LaSi2TaO8 in I-4m2, No. 119, (100) surface, 3.4 Å thick film
functional: PBE0@PBE
calculated lowest direct bandgap: 4.571 eV